## aqueous-phase Ge–H bond breaking induced by OH⁻ in the Ge(GeH₃)(SiH₃)₂–H cluster representing SiGe, with 3 extra water molecules treated explicitly, 1 mol L⁻¹ etchant, direct pathway involving no adduct
LC-ωPBE-D3(BJ)/SMD//B3LYP-D4 results
remark: this method missed its lab check; ωB97M-V's barriers for Ge and SiGe are far above those from measured etch rates
Gibbs energy barrier at 25 °C (largest rise from the reactants or any minimum reached first): 137.6 kJ/mol
log10 of the Eyring rate per bond in s⁻¹ (25 °C, 1 mol/L of etchant): -11.3

## WS₂, 6 layers, stacking sequence AbA/BcB/CaC/AbA/CaC/AbA, stacking sequence read from the bottom up, capital letters denote anions
r2SCAN+rVV10 results
remark: not checked against measurements
interlayer binding energy (per interface): 22.39 meV/Å²

## monoclinic HfO₂(1̄11) fluorinated to 18.3 F atoms/nm², F atom (bonded to W; F-W 1.82 Å) of intact adsorbed WF6, adsorbate coverage of 0.76 per nm²
r2SCAN ΔSCF on r2SCAN+rVV10 geometries results
remark: not checked against measurements; the surface is metastable, as it has a lower form; a bond of the surface opens
initial-state part of the F 1s shift (relative to F bonded to W in gaseous WF6): 1.42 eV

## monoclinic ZrO2 (P21/c), Ca on Zr's site next to Ta on Zr's site, charge -1
r2SCAN results
Bader charge of Zr (one atom 4.2 Å from the defect's centre): 2.63 e
Bader charge of O (one atom 4.2 Å from the defect's centre): -1.35 e
Bader charge of Zr (one atom 4.9 Å from the defect's centre): 2.64 e